DFT results

compound & symmetry & functional & remark & S-wave velocity of the polycrystalline material [km s⁻¹] & θ_D from elastic constants [K] \\
\hline
triclinic ZnBeGe2P2As2 & P1 & PET-OMAD-S+D3(BJ) (machine-learned potential) & - & 3.164 & 392.0 \\
Cu2CdSiS2Te2 & Fmm2 & DFT (PBEsol) & - & 2.119 & 250.1 \\
orthorhombic ordered W1.5Mo3.5Ta & Immm & PET-OMAD-S (machine-learned potential) & - & 2.636 & 351.3 \\
orthorhombic Zn3CdSeTe3 & Amm2 & PBEsol+D3(BJ) & - & 1.902 & 211.8 \\
Ir2Ni & Immm & r2SCAN meta-GGA & - & 2.982 & 419.7 \\
orthorhombic AlMo & Cmmm & r2SCAN meta-GGA & - & 3.634 & 488.6 \\
cubic IrTi6Sb & Pm-3 & PET-OMat-S (machine-learned potential) & - & 2.548 & 333.3 \\
orthorhombic ordered Si0.5Ge0.5O2 & C2221 & r2SCAN meta-GGA & - & 3.096 & 409.5 \\
orthorhombic PdCs2Br3Cl & Amm2 & DFT (PBEsol) & - & 1.238 & 120.3 \\
orthorhombic Cu2LiTlBr4 & I222 & DFT (PBEsol) & - & 1.076 & 120.2 \\
monoclinic Hg4CdSe2STe2 & Cm & Stillinger-Weber (force field) & - & 1.550 & 167.4 \\
tetragonal SnHf2GeO8 & I-4m2 & DFT (PBEsol) & - & 2.924 & 424.4 \\
Sc4InYN6 & C2/m & DFT (PBEsol) & - & 4.944 & 713.1 \\
tetragonal ZnAuAgSiTe4 & I-4 & DFT (PBEsol) & - & 1.627 & 177.6 \\
BaP2B2O7 & R-3m & DFT (PBEsol) & - & 4.064 & 586.8 \\
Pt3Ni2In & P4/mmm & r2SCAN meta-GGA & - & 1.719 & 237.5 \\
cubic Co4Nb3TaGe4 & P-43m & DFT (PBEsol) & - & 3.424 & 460.6 \\
rhombohedral SrSiF & R-3m & DFT (PBEsol) & - & 3.242 & 397.0 \\
WMnCoGa & I4/mmm & r2SCAN meta-GGA & - & 2.821 & 406.2 \\
AgBO2 & C2/c & rVV10 & - & 2.248 & 324.6 \\
monoclinic Ge7C & Pm & HSE12s & - & 3.451 & 419.8 \\
monoclinic Sr3BaLi4P4 & C2/m & PET-OMAD-S (machine-learned potential) & - & 3.074 & 358.7 \\
Ni2NbPO7 & Cm & DFT (PBEsol) & not the ground state & 3.094 & 457.1 \\
orthorhombic AgCuV3 & Cmcm & PET-OMat-S (machine-learned potential) & - & 2.333 & 324.4 \\